Relaxed structures from a DFT study of these cases:
- C on O's site with added H near the interface of amorphous Al2O3 on amorphous InGaZn4O7
- C on O's site near the interface of amorphous Al2O3 on amorphous InGaZn4O7

They can include metastable forms and reference structures, such as a clean host or a free molecule. Learned potentials proposed many of the starting structures, and made any amorphous part.

A periodic cell (Al52CGa11HIn11O154Zn44, charge +5), relaxed in HSE06:
274
Lattice="11 0 0 0 11 0 0 0 25.5228" pbc="T T T"
Zn 3.557 4.272 0.03
Zn 0.58 1.296 0.123
O 5.478 3.743 0.119
Zn 2.436 6.827 0.136
Al 10.714 4.556 0.289
O 8.632 7.78 0.264
Zn 10.597 7.852 0.446
Zn 5.142 8.666 0.406
Ga 6.673 0.47 0.482
O 7.049 9.709 0.626
In 7.637 5.873 0.664
O 3.223 8.752 0.732
Zn 8.664 2.273 1.339
O 3.021 5.564 1.38
O 6.063 7.23 1.468
O 3.933 1.817 1.641
O 10.465 1.511 1.795
O 7.801 3.957 1.976
O 6.909 1.328 2.092
O 10.87 4.432 2.088
In 5.769 3.148 2.161
O 0.81 7.582 2.152
In 7.754 8.465 2.214
Zn 4.469 6.534 2.306
Zn 1.356 5.704 2.457
Zn 2.344 8.815 2.511
O 8.676 6.572 2.619
Zn 10.63 10.878 2.789
Ga 3.072 0.901 2.975
O 1.682 10.626 2.984
Zn 0.379 2.746 3.113
O 4.933 4.854 3.154
O 9.506 9.332 3.19
In 9.001 4.734 3.518
Zn 10.457 7.631 3.546
O 3.803 7.902 3.607
Zn 6.361 0.635 3.832
O 2.196 2.337 3.844
O 6.976 9.574 3.799
O 4.403 10.967 3.861
O 5.496 2.516 4.273
In 3.518 3.835 4.433
O 1.959 5.403 4.361
Zn 5.181 9.084 4.367
Zn 5.869 5.691 4.615
O 10.262 3.401 4.66
O 10.354 0.213 4.809
Ga 8.68 10.021 4.819
O 0.969 8.368 4.921
Zn 1.141 10.307 4.93
Zn 2.622 7.209 5.015
O 9.912 6.387 5.084
O 7.608 4.82 5.181
O 7.673 0.505 5.396
O 6.56 7.267 5.472
Zn 4.186 0.491 5.705
In 0.418 4.842 5.687
Zn 9.409 1.596 5.888
O 4.669 4.71 5.886
Ga 8.197 6.513 5.907
In 6.408 3.192 6.09
O 2.382 0.029 6.261
O 5.056 9.69 6.346
O 9.054 8.988 6.385
Zn 1.375 1.584 6.603
O 1.721 3.454 6.644
In 10.896 8.022 6.647
O 3.32 7.494 6.803
O 5.242 1.509 6.915
Zn 5.316 7.829 6.885
Zn 6.563 10.986 6.961
O 8.259 2.593 7.123
O 0.52 6.141 7.373
Zn 3.134 9.451 7.377
O 10.767 1.253 7.582
Zn 4.516 5.262 7.716
O 8.629 6.74 7.693
O 1.194 9.015 8.015
O 5.826 3.862 8.144
Zn 2.175 6.931 8.294
Zn 4.495 2.337 8.488
Zn 9.811 2.649 8.543
Ga 1.823 3.714 8.469
O 5.562 6.745 8.472
In 8.348 8.728 8.551
Zn 0.267 10.673 8.606
O 7.16 10.461 8.697
Zn 7.23 2.719 8.804
Zn 10.083 5.669 8.782
O 2.943 5.097 8.858
Zn 7.2 5.83 8.952
O 2.705 2.265 9.199
O 0.187 3.943 9.258
O 8.504 4.474 9.297
O 4.301 9.433 9.289
O 9.626 10.027 9.604
O 5.721 1.767 9.941
Zn 5.566 7.99 9.982
O 8.633 2.043 10.13
O 10.507 7.018 10.131
O 7.528 7.526 10.133
Zn 5.511 10.788 10.118
O 2.638 7.274 10.237
O 1.234 10.915 10.337
Ga 8.319 0.191 10.383
In 2.713 9.456 10.624
Zn 3.249 5.388 10.793
In 2.192 1.604 11.136
Ga 8.437 3.755 11.058
Ga 0.999 7.118 11.118
Zn 0.237 4.277 11.212
Zn 10.649 9.87 11.316
Ga 5.49 2.857 11.356
O 6.709 4.202 11.446
Zn 8.961 7.079 11.444
O 6.952 10.484 11.372
O 3.811 0.1 11.5
O 3.958 3.83 11.619
O 9.544 5.037 11.781
O 0.469 2.517 11.925
O 1.151 8.735 11.948
O 5.122 7.969 11.963
O 9.424 0.21 12.073
O 1.472 5.582 12.09
O 9.343 8.585 12.625
Ga 10.044 1.712 12.838
C 5.889 7.4 12.792
Zn 6.545 5.515 12.876
Zn 7.913 9.909 12.939
Al 4.221 0.681 13.102
O 5.632 1.837 13.053
O 8.557 2.87 13.072
H 3.775 7.933 13.184
O 2.926 1.851 13.257
Zn 4.158 3.578 13.624
Zn 10.944 8.586 13.662
Zn 9.402 4.762 13.752
O 6.336 8.104 13.794
Al 1.373 5.505 13.916
O 8.143 6.102 13.879
O 3.291 7.851 14.013
Zn 1.435 2.607 14.232
Ga 7.054 2.573 14.16
O 6.052 4.181 14.312
O 4.128 10.416 14.327
O 10.87 1.464 14.414
O 0.109 4.279 14.399
O 2.745 4.538 14.397
O 0.568 6.974 14.462
O 1.087 9.961 14.473
O 7.082 10.556 14.635
Al 2.682 9.369 14.758
Al 7.571 7.261 15.02
Al 5.536 10.178 15.385
Al 0.209 0.139 15.465
Zn 4.401 7.52 15.688
O 7.744 1.89 15.763
O 9.649 10.487 15.919
Al 8.035 0.158 15.989
Al 5.802 4.763 16.068
O 6.393 6.516 16.109
O 8.592 8.111 16.08
O 1.61 3.009 16.216
O 4.568 3.298 16.168
Al 0.292 6.781 16.196
Al 0.089 4.179 16.255
Al 2.909 4.313 16.266
O 4.108 5.737 16.319
O 1.416 5.466 16.434
O 2.951 8.808 16.367
O 9.946 5.707 16.498
O 5.745 8.883 16.585
O 5.331 0.367 16.658
O 7.393 4.285 16.85
O 0.974 0.433 16.933
O 0.295 8.318 17.038
Al 9.656 9.071 17.012
O 9.924 3.224 17.146
Al 4.846 1.948 17.265
Al 8.034 2.683 17.416
Al 1.629 1.863 17.572
Al 8.638 5.333 17.589
O 7.672 10.779 17.681
Al 6.392 7.45 17.821
Al 1.915 8.768 17.787
O 3.306 1.515 18.02
Al 3.552 6.046 18.01
Al 5.993 10.267 18.035
O 3.115 4.386 18.146
O 6.255 2.46 18.24
O 7.76 6.557 18.503
O 2.435 7.242 18.538
O 5.112 6.463 18.631
O 9.543 9.464 18.715
O 8.918 1.815 18.787
O 1.067 2.813 18.943
O 2.243 10.066 18.887
O 6.002 8.79 19.04
Al 10.234 3.066 19.056
O 9.129 4.524 19.127
Al 8.972 0.112 19.235
O 5.135 0.151 19.393
Al 3.37 0.352 19.353
Al 5.835 3.064 19.822
Al 2.515 3.976 19.771
O 1.132 5.291 20.002
O 0.745 8.407 20.135
Al 10.015 8.494 20.083
O 4.034 2.958 20.232
O 6.526 4.65 20.172
Al 8.183 5.611 20.181
O 10.69 0.263 20.284
Al 5.284 5.865 20.288
Al 1.969 6.983 20.302
O 9.321 6.987 20.449
Al 1.183 10.154 20.463
O 3.61 5.495 20.616
Al 5.085 8.59 20.571
O 7.818 10.825 20.556
O 2.466 0.401 20.853
O 10.477 3.05 20.907
O 3.352 8.258 20.92
Al 6.181 0.297 20.96
O 6.058 2.035 21.228
O 5.937 7.16 21.259
Al 0.47 4.431 21.375
Al 10.753 1.46 21.655
O 9.524 9.154 21.657
O 5.337 9.916 21.664
Al 4.432 2.528 21.94
O 2.109 3.795 21.895
O 8.385 5.551 22.033
O 1.838 6.608 22.09
Al 9.03 7.293 22.199
Al 8.474 10.487 22.242
O 0.969 10.039 22.386
O 9.257 1.139 22.524
Al 3.274 5.302 22.48
Al 2.366 0.289 22.628
Al 2.999 8.036 22.697
O 4.027 1.068 22.813
O 4.727 4.053 22.82
O 1.086 1.617 22.895
O 6.869 0.277 22.965
O 10.775 4.81 22.957
O 4.224 6.789 23.139
O 7.678 7.878 23.111
Al 6 7.213 23.161
Al 8.95 4.582 23.348
O 10.448 7.47 23.269
O 7.561 3.382 23.407
Al 10.648 9.275 23.403
Al 5.094 10.48 23.399
Al 7.899 1.658 23.517
O 3.293 9.778 23.457
Al 0.811 6.335 23.618
Al 1.621 3.243 23.695
O 9.011 9.941 23.908
Al 6.051 4.197 24.023
O 2.284 5.041 24.028
O 5.787 8.844 24.122
O 1.941 7.833 24.151
O 6.512 5.857 24.294
Al 7.776 8.876 24.608
O 2.995 2.68 24.676
Al 2.145 9.509 24.969
O 5.072 0.336 25.091
O 0.394 3.129 25.054
O 9.1 4.765 25.114
O 0.335 9.486 25.105
O 8.019 1.447 25.236
O 2.2 0.271 25.408
O 0.422 6.114 25.417
Al 3.639 1.305 25.482

A periodic cell (Al52CGa11HIn11O154Zn44, charge +4, net moment 1 μB), relaxed in HSE06:
274
Lattice="11 0 0 0 11 0 0 0 25.5228" pbc="T T T"
Zn 3.569 4.256 0.078
Zn 2.496 6.797 0.068
Zn 0.576 1.308 0.166
O 5.487 3.735 0.151
Al 10.711 4.572 0.289
O 8.632 7.806 0.265
Zn 5.137 8.682 0.411
Ga 6.673 0.496 0.5
Zn 10.598 7.874 0.463
O 7.047 9.734 0.622
In 7.635 5.886 0.679
O 3.222 8.764 0.726
Zn 8.649 2.318 1.357
O 3.027 5.581 1.388
O 6.049 7.243 1.467
O 3.93 1.89 1.637
O 10.445 1.552 1.821
O 7.775 3.977 2.008
O 6.899 1.357 2.114
O 10.865 4.465 2.082
O 0.794 7.621 2.146
In 5.742 3.16 2.222
In 7.748 8.476 2.203
Zn 4.475 6.526 2.326
Zn 1.349 5.745 2.436
Zn 2.315 8.868 2.488
O 8.652 6.586 2.6
Zn 10.594 10.916 2.808
Ga 3.038 0.964 2.947
O 1.649 10.69 2.967
Zn 0.364 2.801 3.133
O 4.909 4.85 3.229
O 9.489 9.355 3.181
In 8.995 4.771 3.534
Zn 10.475 7.685 3.556
O 3.773 7.926 3.552
O 4.399 0.019 3.758
Zn 6.394 0.631 3.849
O 2.192 2.417 3.81
O 6.955 9.598 3.762
Zn 5.121 9.142 4.265
O 5.481 2.48 4.388
O 1.941 5.479 4.357
In 3.453 3.902 4.533
O 10.269 3.467 4.672
Zn 5.858 5.702 4.685
O 10.287 0.225 4.842
Ga 8.659 9.999 4.821
O 0.971 8.488 4.88
Zn 1.131 10.443 4.937
O 9.934 6.429 5.048
Zn 2.592 7.29 4.973
O 7.619 4.867 5.19
O 7.628 0.413 5.491
O 6.557 7.309 5.455
Zn 4.266 0.674 5.583
In 0.403 4.918 5.699
Ga 8.218 6.598 5.884
Zn 9.354 1.554 5.991
O 4.655 4.715 5.977
O 2.418 0.283 6.141
In 6.423 3.247 6.158
O 4.916 9.735 6.171
O 9.03 8.882 6.33
In 10.969 8.11 6.635
Zn 1.376 1.724 6.74
O 1.768 3.607 6.656
O 3.219 7.669 6.758
Zn 5.245 7.906 6.813
Zn 6.446 10.772 6.949
O 5.314 1.479 7.031
O 8.169 2.538 7.181
Zn 3.005 9.639 7.242
O 0.579 6.237 7.379
O 10.685 1.504 7.597
O 8.686 6.649 7.67
Zn 4.6 5.187 7.859
O 1.038 9.368 7.896
O 6.176 4.143 8.148
Zn 2.301 6.897 8.252
O 5.514 6.852 8.394
Zn 4.123 1.36 8.503
Ga 1.866 3.806 8.503
In 8.473 8.607 8.534
Zn 9.66 2.88 8.595
O 6.704 9.722 8.566
Zn 0.112 10.922 8.614
Zn 6.98 2.54 8.806
Zn 7.229 5.707 8.819
Zn 10.173 5.721 8.85
O 2.49 2.154 9.018
O 3.024 5.134 9
O 3.881 10.332 8.97
O 0.277 4.043 9.366
O 8.671 4.479 9.429
O 9.443 10.171 9.536
Zn 5.942 8.195 9.669
O 5.554 1.728 9.945
O 2.576 7.619 10.025
O 8.44 2.051 10.138
O 10.556 7.13 10.13
O 7.645 7.355 10.09
Zn 5.379 10.767 10.242
O 1.017 0.111 10.385
In 2.51 9.669 10.417
Ga 8.321 0.278 10.583
Zn 3.348 5.338 10.946
In 2.198 1.742 11.09
Ga 1.099 7.217 11.075
Ga 8.339 3.777 11.155
Zn 10.558 9.852 11.242
Zn 0.24 4.381 11.347
O 6.901 10.381 11.309
Ga 5.312 2.766 11.432
Zn 8.996 7.025 11.433
O 3.592 3.417 11.519
O 6.543 4.128 11.521
O 3.695 0.127 11.561
O 5.1 7.64 11.579
O 9.491 5.085 11.881
C 4.887 6.519 11.883
O 1.108 8.844 11.918
O 0.521 2.572 12.022
O 1.571 5.696 12.045
O 9.391 0.215 12.128
O 9.323 8.618 12.505
Ga 10.058 1.736 12.844
O 8.523 2.785 12.931
Zn 7.855 9.778 12.927
Zn 6.479 5.467 13.001
O 5.596 1.727 13.118
H 3.078 4.315 13.069
Al 4.148 0.472 13.227
Zn 10.924 8.658 13.586
O 3.005 1.694 13.683
Zn 9.644 5.345 13.828
O 7.965 6.301 13.859
O 3.074 4.639 13.993
O 2.683 7.401 14.031
Ga 7.145 2.494 14.104
Zn 1.364 2.59 14.138
Al 1.605 5.866 14.075
O 4.133 10.039 14.239
Zn 4.321 3.013 14.283
O 0.264 4.302 14.287
O 0.059 6.859 14.272
O 10.849 1.388 14.412
O 6.182 4.082 14.442
O 5.92 7.966 14.556
O 1.088 9.821 14.615
O 7.065 10.335 14.589
Al 2.662 9.052 14.749
Zn 4.342 6.966 14.841
Al 7.488 7.322 15.234
Al 5.572 9.604 15.351
Al 0.203 0.092 15.492
O 7.712 1.756 15.7
Al 7.946 0.028 15.929
O 9.593 10.416 15.916
O 1.551 5.624 16.023
Al 10.815 6.876 16.033
O 9.074 7.818 16.003
O 1.885 3.064 16.066
Al 0.301 4.208 16.117
O 4.635 3.163 16.23
Al 6.02 4.614 16.194
O 4.34 5.639 16.243
Al 3.058 4.31 16.376
O 3.207 8.681 16.371
O 9.94 5.419 16.474
O 6.881 6.212 16.466
O 5.287 0.059 16.588
O 6.497 8.851 16.817
O 0.878 0.478 16.975
O 7.471 3.926 17.041
O 0.383 8.261 17.011
Al 9.788 9.065 17.026
Al 4.747 1.649 17.226
O 10.762 3.038 17.271
Al 1.415 2.023 17.526
Al 7.733 2.211 17.551
Al 8.512 5.274 17.569
O 7.658 0.133 17.718
Al 2.03 8.703 17.692
O 3.183 1.474 17.935
Al 3.673 6.205 17.894
Al 6.529 7.446 18.01
O 3.134 4.56 18.129
Al 6.084 10.212 18.058
O 6.07 2.268 18.279
O 2.495 7.244 18.567
O 5.183 6.467 18.663
O 7.878 6.547 18.684
O 9.465 9.453 18.696
O 9.026 1.889 18.762
O 2.196 10.003 18.833
Al 10.382 3.126 19.046
O 9.251 4.528 19.058
O 1.282 2.792 19.158
O 6.02 8.798 19.174
O 5.062 0.109 19.337
Al 9.055 0.177 19.271
Al 3.276 0.328 19.267
Al 2.543 4.017 19.75
Al 5.768 3.046 19.817
O 1.168 5.302 20.023
O 6.548 4.596 20.128
Al 9.991 8.447 20.068
O 4.01 2.994 20.23
Al 8.322 5.541 20.196
O 0.72 8.391 20.152
O 10.682 0.265 20.275
Al 5.319 5.832 20.324
Al 1.973 6.985 20.313
Al 1.172 10.115 20.434
O 9.495 6.884 20.53
O 7.8 10.913 20.519
Al 5.053 8.581 20.645
O 3.642 5.502 20.676
O 2.458 0.339 20.821
Al 6.123 0.298 20.883
O 10.49 3.078 20.928
O 3.322 8.276 20.961
O 6.002 2.016 21.218
O 5.902 7.144 21.32
Al 0.507 4.445 21.401
O 9.406 9.133 21.587
Al 10.765 1.477 21.655
O 5.331 9.944 21.68
Al 4.39 2.549 21.946
O 2.126 3.818 21.982
O 8.348 5.538 22.045
O 1.829 6.612 22.117
Al 9.024 7.298 22.213
Al 8.444 10.509 22.213
O 0.926 10.046 22.374
O 9.26 1.147 22.514
Al 3.276 5.317 22.521
Al 2.355 0.281 22.594
Al 2.969 8.051 22.728
O 3.996 1.08 22.808
O 4.735 4.058 22.842
O 1.096 1.615 22.892
O 6.875 0.284 22.994
O 10.763 4.842 22.967
O 4.197 6.818 23.21
Al 5.986 7.209 23.203
O 7.671 7.846 23.151
O 10.433 7.514 23.288
O 7.56 3.372 23.424
Al 8.943 4.582 23.357
Al 10.65 9.305 23.442
Al 5.097 10.516 23.405
Al 7.914 1.651 23.537
O 3.268 9.806 23.473
Al 0.783 6.361 23.629
Al 1.629 3.25 23.717
O 9.005 9.95 23.877
Al 6.052 4.184 24.051
O 2.293 5.077 24.085
O 5.781 8.867 24.125
O 1.898 7.874 24.168
O 6.494 5.848 24.326
Al 7.771 8.895 24.605
O 3.002 2.693 24.68
Al 2.138 9.541 24.997
O 5.075 0.369 25.098
O 0.391 3.136 25.06
O 9.091 4.763 25.124
O 0.324 9.542 25.132
O 8.039 1.453 25.259
O 0.405 6.134 25.422
O 2.206 0.292 25.485
Al 3.642 1.327 25.495

A periodic cell (Al52CGa11HIn11O154Zn44, charge +4, net moment 1 μB), relaxed in HSE06:
274
Lattice="11 0 0 0 11 0 0 0 25.5228" pbc="T T T"
O 5.479 3.717 0.145
Zn 3.563 4.25 0.074
Zn 2.498 6.795 0.062
Zn 0.581 1.313 0.171
Al 10.713 4.571 0.281
O 8.644 7.812 0.272
Zn 5.142 8.683 0.411
Ga 6.674 0.498 0.493
Zn 10.607 7.87 0.474
O 7.055 9.736 0.614
In 7.642 5.889 0.679
O 3.225 8.763 0.725
Zn 8.649 2.317 1.353
O 3.029 5.58 1.381
O 6.052 7.246 1.467
O 3.928 1.89 1.631
O 10.446 1.552 1.819
O 7.773 3.978 2.001
O 6.901 1.356 2.108
O 10.869 4.463 2.072
O 0.798 7.617 2.149
In 5.74 3.16 2.221
In 7.752 8.478 2.202
Zn 4.476 6.525 2.325
Zn 1.353 5.74 2.436
Zn 2.316 8.87 2.489
O 8.655 6.584 2.601
Zn 10.592 10.915 2.807
Ga 3.037 0.965 2.943
O 1.646 10.69 2.969
Zn 0.367 2.803 3.131
O 4.904 4.852 3.232
O 9.49 9.351 3.182
In 8.992 4.769 3.532
Zn 10.48 7.685 3.561
O 3.769 7.923 3.551
O 4.398 0.02 3.754
Zn 6.393 0.635 3.849
O 2.196 2.422 3.8
O 6.955 9.601 3.757
Zn 5.123 9.137 4.258
O 5.497 2.484 4.374
O 1.938 5.478 4.358
In 3.45 3.901 4.539
O 10.267 3.469 4.664
Zn 5.853 5.697 4.692
O 10.276 0.222 4.839
Ga 8.655 9.999 4.822
O 0.967 8.489 4.885
Zn 1.119 10.449 4.944
Zn 2.588 7.29 4.974
O 9.938 6.431 5.056
O 7.619 4.867 5.188
O 7.623 0.407 5.499
O 6.554 7.308 5.454
Zn 4.254 0.655 5.583
In 0.403 4.908 5.703
Ga 8.216 6.599 5.883
Zn 9.365 1.555 5.991
O 4.654 4.704 5.987
O 2.41 0.275 6.145
In 6.425 3.239 6.152
O 4.91 9.721 6.161
O 9.019 8.876 6.331
In 10.959 8.092 6.636
O 1.767 3.609 6.665
Zn 1.414 1.712 6.832
O 3.212 7.658 6.764
Zn 5.237 7.896 6.814
Zn 6.433 10.758 6.942
O 5.31 1.472 7.014
O 8.182 2.547 7.171
Zn 2.989 9.626 7.235
O 0.582 6.224 7.389
O 10.68 1.499 7.604
O 8.69 6.644 7.671
Zn 4.597 5.16 7.881
O 1.018 9.36 7.893
O 6.181 4.124 8.149
Zn 2.311 6.881 8.268
O 5.52 6.828 8.382
Zn 4.129 1.361 8.498
Ga 1.87 3.818 8.512
In 8.445 8.6 8.526
Zn 9.676 2.879 8.605
O 6.663 9.694 8.57
Zn 0.083 10.904 8.606
Zn 7.003 2.52 8.788
Zn 7.238 5.686 8.807
Zn 10.186 5.721 8.861
O 3.862 10.337 8.94
O 2.464 2.13 8.968
O 3.032 5.125 9.045
O 0.287 4.04 9.39
O 8.684 4.476 9.434
O 9.422 10.158 9.532
Zn 5.926 8.135 9.693
O 5.591 1.686 9.91
O 2.577 7.636 10.022
O 8.452 2.047 10.142
O 7.647 7.338 10.09
O 10.58 7.104 10.164
Zn 5.398 10.72 10.177
O 0.997 0.102 10.375
In 2.502 9.674 10.395
Ga 8.317 0.275 10.588
Zn 3.319 5.212 11.038
In 2.183 1.728 11.07
Ga 1.131 7.213 11.097
Ga 8.335 3.774 11.156
Zn 10.555 9.833 11.233
O 6.891 10.383 11.309
Ga 5.338 2.725 11.394
Zn 0.232 4.385 11.373
Zn 9.001 7.013 11.432
O 3.697 0.11 11.526
O 3.613 3.315 11.456
O 6.535 4.12 11.509
O 5.074 7.565 11.58
O 9.478 5.077 11.905
C 4.839 6.46 11.927
O 1.115 8.844 11.935
O 0.503 2.562 12.016
O 9.39 0.201 12.127
O 1.581 5.688 12.085
O 9.311 8.617 12.49
Ga 10.035 1.731 12.837
O 8.495 2.772 12.926
Zn 7.848 9.777 12.918
Zn 6.485 5.472 12.997
O 5.577 1.722 13.112
Al 4.133 0.466 13.186
O 2.955 1.657 13.647
Zn 10.891 8.675 13.586
Zn 9.627 5.38 13.85
H 3.766 5.261 13.853
O 7.946 6.332 13.855
Ga 7.117 2.504 14.103
Zn 1.34 2.596 14.101
Al 1.559 5.879 14.079
O 2.701 7.378 14.056
Zn 4.253 2.986 14.209
O 3.098 4.681 14.232
O 4.127 10.05 14.218
O 0.293 4.333 14.265
O 0.034 6.884 14.268
O 10.815 1.418 14.419
O 6.158 4.101 14.424
O 5.899 7.996 14.581
O 1.069 9.844 14.591
O 7.083 10.355 14.585
Al 2.636 9.076 14.683
Zn 4.279 7.196 15.19
Al 7.472 7.342 15.241
Al 5.586 9.652 15.336
Al 0.201 0.116 15.483
O 7.705 1.772 15.695
Al 7.964 0.05 15.924
O 9.603 10.428 15.918
O 1.876 3.101 16.034
Al 10.843 6.855 16.046
O 9.062 7.829 16.008
Al 0.285 4.215 16.105
O 1.462 5.683 16.057
O 4.625 3.173 16.179
Al 6.008 4.62 16.184
Al 3.058 4.361 16.308
O 4.361 5.674 16.344
O 3.199 8.69 16.319
O 9.893 5.409 16.42
O 6.887 6.218 16.476
O 5.281 0.077 16.573
O 6.47 8.861 16.827
O 0.899 0.501 16.952
O 7.45 3.932 17.036
O 0.389 8.265 17.007
Al 9.793 9.065 17.016
Al 4.736 1.677 17.193
O 10.766 3.045 17.261
Al 1.424 2.05 17.503
Al 7.72 2.22 17.546
Al 8.488 5.289 17.547
O 7.653 0.139 17.707
Al 2.041 8.684 17.677
O 3.183 1.488 17.92
Al 3.698 6.123 18.021
Al 6.537 7.46 18.031
O 3.106 4.501 18.11
Al 6.077 10.223 18.053
O 6.054 2.275 18.265
O 2.52 7.236 18.561
O 9.02 1.89 18.748
O 5.215 6.47 18.722
O 7.894 6.563 18.692
O 9.464 9.451 18.686
O 2.204 9.996 18.805
Al 10.376 3.124 19.032
O 9.25 4.53 19.027
Al 3.272 0.331 19.245
O 1.266 2.769 19.158
O 6.032 8.813 19.186
O 5.056 0.112 19.329
Al 9.05 0.177 19.26
Al 2.527 3.982 19.748
Al 5.763 3.04 19.812
O 1.176 5.301 20.008
O 6.564 4.579 20.136
O 0.719 8.393 20.132
Al 9.985 8.43 20.05
O 4.006 2.983 20.231
Al 8.343 5.534 20.187
O 10.676 0.266 20.266
Al 1.967 6.992 20.308
Al 5.352 5.82 20.373
Al 1.165 10.117 20.414
O 9.539 6.854 20.534
O 7.796 10.925 20.508
Al 5.058 8.575 20.647
O 3.656 5.498 20.658
O 2.455 0.33 20.803
Al 6.117 0.293 20.87
O 10.479 3.091 20.919
O 3.324 8.271 20.957
O 6.002 2.01 21.213
O 5.917 7.152 21.343
Al 0.497 4.461 21.39
Al 10.761 1.486 21.64
O 9.363 9.113 21.552
O 5.329 9.944 21.677
Al 4.397 2.543 21.943
O 2.117 3.823 21.963
O 8.338 5.542 22.038
O 1.829 6.611 22.107
Al 9.025 7.303 22.207
Al 8.447 10.509 22.198
O 0.919 10.041 22.363
O 9.26 1.149 22.502
Al 3.271 5.314 22.51
Al 2.353 0.276 22.578
Al 2.972 8.05 22.724
O 3.993 1.075 22.799
O 4.737 4.059 22.831
O 1.097 1.616 22.871
O 6.88 0.278 22.993
O 10.757 4.851 22.958
O 4.196 6.813 23.206
Al 5.989 7.21 23.22
O 7.682 7.829 23.176
O 10.439 7.523 23.277
O 7.558 3.372 23.421
Al 8.936 4.587 23.35
Al 5.099 10.515 23.401
Al 7.916 1.65 23.53
Al 10.666 9.304 23.456
O 3.265 9.805 23.466
Al 0.781 6.363 23.623
Al 1.627 3.247 23.702
O 9.019 9.947 23.86
Al 6.049 4.179 24.052
O 2.288 5.073 24.072
O 5.778 8.867 24.122
O 1.9 7.874 24.162
O 6.486 5.842 24.338
Al 7.788 8.899 24.607
O 3.001 2.691 24.666
O 0.39 3.134 25.046
Al 2.146 9.542 24.997
O 5.076 0.37 25.091
O 9.092 4.767 25.117
O 0.333 9.539 25.141
O 8.044 1.452 25.253
O 0.407 6.134 25.416
O 2.208 0.294 25.482
Al 3.644 1.33 25.489
